We ran rev-vdW-DF2 on the band of the antisymmetric deformation of CH3 bonded to N (12 modes per cell) at the reacting site after the step O-SiMe3* + Sn(NMe2)4 → O-Sn(NMe2)3* + SiMe3(NMe2) (earlier: SiMe3(NMe2) binds at O-H and loses NMe2 as HNMe2) on α-cristobalite SiO2(101) surface with 4.9 single silanol groups per nm² (1.6 nm² supercell) (remark: not checked against measurements; the product may have lower forms) and found that its IR intensity per cell with the field normal to the surface is 28 km/mol.

When the band of the C-C stretch of CH bonded to two C (mixed with the bend of CH bonded to two C; the 2nd highest in wavenumber of 3 such; one mode per cell) at the reacting site after the step N-H* + SiPh(OMe)3 → N-SiPh(OMe)2* + MeOH on β-Si3N4(0001) with NH2 and NH coverages of 6.0 and 6.0 nm⁻² (1.5 nm² supercell) is calculated with PBEsol (remark: not checked against measurements; the product may have lower forms; rough, from few k-points), the integrated IR absorption intensity per cell, summed over both in-plane polarisations is 0.8 km/mol.